Simulation summary

[HSE] tetragonal YSc2In3N6 (P4mm), P4mm ordered phase, 0% dissimilar pairs (remark: doubtful: it includes the strain energy of another functional's geometry): energy relative to the P4mm ordering with 40% unlike pairs = -9.388 meV/atom